At the DFT-HSE06 level, a neutral mercury interstitial (Hgᵢ) in MgCd₆HgTe₈ (space group P1) (32-atom host supercell) shows a theoretical largest eigenvalue gap in the neighborhood of the Fermi level of 0.941 eV and a theoretical energy separation between the highest filled and lowest empty states of 0.941 eV.
At the DFT-PBEsol level, neutral interstitial nitrogen (Nᵢ) in HfRu₂FeC (space group P4/mmm) (30-atom host supercell) shows a max. displacement of host atoms of 0.159 Å.
According to r2SCAN+rVV10, a neutral missing bismuth atom (v_Bi) in Ca₂BiAs (space group P4/mmm) (32-atom host supercell) has a density of states N(E) averaged over approximately EF ± 0.4 eV of 0.409 states/eV per atom.
According to DFT-PBEsol, the (100) surface plane of Mn₃Zn₂Ga₂ (space group C2/m) (13.4 Å thick layer) has a surface energy γ of 1.5 J/m².
At the DFT-PBEsol level, a neutral missing silicon atom (v_Si) (8-fold site) in Co₇Ge₂Si₂ (space group P3m1) (33-atom host supercell) shows a density of states N(E) averaged over approximately EF ± 0.4 eV of 1.104 states/eV per atom, a spin polarisation of the electronic states near the Fermi level of -32.51 %, a net μ_spin per cell of 12.8 μ_B and a largest atomic spin magnetic moment of 1.977 μ_B.
According to DFT-r2SCAN, neutral interstitial hydrogen (Hᵢ) in Ba₂CoGe₂O₇ (space group P4̄2₁m) (24-atom host supercell) has a max. displacement of host atoms of 0.822 Å.
At the r2SCAN+rVV10 level, the (100) surface plane of Pt₆Ni₂Al (space group C2/m) (8.1 Å thick layer) (remark: doubtful: it includes the strain energy of another functional's geometry) shows a surface energy γ of 2.5 J/m².
According to sX-LDA, B2 PtAl (space group Pm3̄m) has a density of states N(E) averaged over approximately EF ± 0.4 eV of 0.248 states/eV per atom.
According to vdW-DF3-opt1, Rb₄Zn₂PbSn (space group Amm2) has a directionally averaged hole effective mass (harmonic mean) of 0.992 mₑ.
According to SOGGA, the (101̄0) surface plane of SrPtAl₂ (space group R3̄m) (9.9 Å thick layer) has a density of states N(E) averaged over approximately EF ± 0.2 eV of 0.568 states/eV per atom.
According to DFT-PBEsol, Au₄In₄Te₇Se (space group Cm) has a directionally averaged hole effective mass (harmonic mean) of 0.362 mₑ and a mixing energy relative to AuInTe₂ and AuInSe₂ in the I4̄2m structure of 2.899 meV atom⁻¹.
According to PBEsol+D3(BJ), a two-dimensional crystal of NaCN₄H₃O (space group Pmma) (N = 2 layers) has an electron affinity (EA) of 1.9 eV.